amorphous ternary oxide containing gallium and zinc in a mole ratio of 5 to 1, Ga atom (with a share of the trapped electrons; neighbours O at 1.82, 1.85, 1.90 and 1.91 Å; nearest metal Ga at 2.80 Å; 2.4 Å from the defect) at an O vacancy (charge 0; the missing O was bonded to 3 Ga; nearest metals Ga at 1.5 Å, Ga at 1.8 Å, Ga at 2.4 Å, Zn at 3.2 Å and Ga at 3.5 Å) by HSE06 ΔSCF on r2SCAN geometries (remark: not checked against measurements; a learned potential made the glass) → gallium 2p core-level binding energy minus its mean value in the film without defects 0.04 eV
gallium arsenide (GaAs), substitutional Se on the As site complexed with substitutional Be on the Ga site, charge 0, atom: Ga with 3 As at 2.44 to 2.45 Å and 1 Se at 2.55 Å, 2.6 Å from the defect by r2SCAN ΔSCF (remark: such values missed their lab check, which had only other elements; one k-point can split like atoms by about 0.3 eV) → Ga 2p binding energy shift with respect to the pristine bulk 0.33 eV, initial-state Ga 2p binding-energy shift with respect to the pristine crystal 0.29 eV, final-state relaxation contribution to the Ga 2p BE shift from the perfect-lattice value 0.04 eV
amorphous In-Ga-Zn oxide (In:Ga:Zn = 2:3:1), Ga atom (neighbours O at 1.80, 1.85, 1.85 and 1.86 Å; nearest metal In at 2.98 Å; 3.42 Å from the defect) at an O vacancy (charge +2; the missing O was bonded to 2 Ga and 1 Zn; nearest metals Ga at 1.7 Å, Ga at 2.3 Å, Zn at 2.5 Å, Ga at 3.4 Å and Zn at 3.7 Å) by r2SCAN ΔSCF (remark: not checked against measurements; a learned potential made the glass; includes a lasting rearrangement of the glass; without the cell's charged background, about 0.2 eV higher per unit of positive charge) → gallium 2p core-level binding energy minus its mean value in the film without defects -0.01 eV
gallium nitride (GaN), interstitial Ga complexed with substitutional In on the Ga site, charge +1, atom: Ga with 3 N at 1.90 to 2.13 Å and 5 Ga at 2.24 to 2.64 Å, part of the defect by PBEsol ΔSCF on r2SCAN geometries (remark: such values missed their lab check, which had only other elements) → Ga 2p binding energy shift with respect to the pristine bulk 0.44 eV